{"compound": "monoclinic YAgCd", "space_group": "C2/m, no. 12", "method": "DFT-PBEsol", "⟨d_NN⟩ (Cd site, 10-fold coordination) [Å]": 3.097}